Formula; Space group; Theory; Result
CuSiV; I4/mmm; r2SCAN; "ρ_calc 6.29 g/cm3; formation energy with respect to competing phases 82 meV per atom; cohesive energy per atom 4.71 eV atom⁻¹; electronic DOS g(EF) 0.30 per eV per atom"
AuCl6Cs2Fe; I4/mmm; r2SCAN+U+rVV10; "ρ_calc 4.49 g/cm3; formation energy with respect to competing phases 74 meV per atom"
BiPd2ZrS6; P-1; r2SCAN+rVV10; "ρ_calc 5.09 g/cm3; formation energy with respect to competing phases 152 meV per atom; cohesive energy per atom 4.29 eV atom⁻¹"
D022 Pd3V; -; r2SCAN; "ρ_calc 10.60 g/cm3; formation energy with respect to competing phases -9 meV per atom; cohesive energy per atom 4.52 eV atom⁻¹; electronic DOS g(EF) 0.72 per eV per atom"
BaPd3Si5; P6_3mc; r2SCAN; "ρ_calc 6.12 g/cm3; formation energy with respect to competing phases 128 meV per atom; cohesive energy per atom 4.60 eV atom⁻¹; electronic DOS g(EF) 0.43 per eV per atom"
La2O6RuY; P2_1/c; r2SCAN; "ρ_calc 6.77 g/cm3; formation energy with respect to competing phases 84 meV per atom; cohesive energy per atom 6.57 eV atom⁻¹"
MgO6SnZr2; Pc; r2SCAN+rVV10; "ρ_calc 5.68 g/cm3; formation energy with respect to competing phases 70 meV per atom; cohesive energy per atom 6.54 eV atom⁻¹"
CuInGe2P4; Pmn21; r2SCAN+rVV10; "ρ_calc 4.55 g/cm3; formation energy with respect to competing phases 30 meV per atom; cohesive energy per atom 3.80 eV atom⁻¹"
aluminium vanadate; Cmcm; r2SCAN; "ρ_calc 3.65 g/cm3; formation energy with respect to competing phases 21 meV per atom; cohesive energy per atom 6.11 eV atom⁻¹"
GaMo3O6; P-1; r2SCAN; "ρ_calc 6.25 g/cm3; formation energy with respect to competing phases 68 meV per atom; cohesive energy per atom 5.56 eV atom⁻¹; electronic DOS g(EF) 0.10 per eV per atom"
Cr3S12Y2; P-1; r2SCAN; "ρ_calc 3.39 g/cm3; formation energy with respect to competing phases 139 meV per atom; cohesive energy per atom 4.22 eV atom⁻¹"
LaGa2P3; I-4m2; r2SCAN+rVV10; "ρ_calc 4.16 g/cm3; formation energy with respect to competing phases 380 meV per atom; cohesive energy per atom 4.06 eV atom⁻¹"
F4NiPd; P2_1/c; r2SCAN; "ρ_calc 5.39 g/cm3; formation energy with respect to competing phases 12 meV per atom; cohesive energy per atom 3.87 eV atom⁻¹"
Fe3Li4Na9O27Ti4Zr4; P321; r2SCAN; "ρ_calc 4.05 g/cm3; cohesive energy per atom 5.56 eV atom⁻¹"
Bi3GaSe6; C2/m; r2SCAN+rVV10; "ρ_calc 6.88 g/cm3; formation energy with respect to competing phases 22 meV per atom; cohesive energy per atom 3.17 eV atom⁻¹"
O12V7; R3c; r2SCAN+U; "ρ_calc 4.57 g/cm3; formation energy with respect to competing phases 63 meV per atom"